Simulation summary

Ag2RuSc3 (P4/mmm, #123), -1% uniaxial strain along [001] by DFT-r2SCAN -> cell parameter a 3.296 Å, c-axis length 10.26 Å, density 6.728 g/cm^3, mean nearest-neighbor separation 2.860 Å, shortest Ag nearest-neighbour distance 2.942 Å, longest Ag–X distance (X = first-shell neighbor) 3.592 Å